First-principles data

gas-phase reaction MoOBr4 → MoOBr3 + Br | CCSD(T)//PBE0-D3(BJ) | bond-breaking enthalpy at 298 K 128.0 kJ/mol
near-interface O vacancy with added NH, for a-HfO2 on a-In2O3, 0.0 Å into the amorphous HfO2 from interface 1 | r2SCAN meta-GGA (remark: one site in one model; a lower structure may be missing; not checked against measurements) | energy released on capture of a gas-phase NH radical (E_F = E_VBM + E_g in amorphous In2O3) 2.93 eV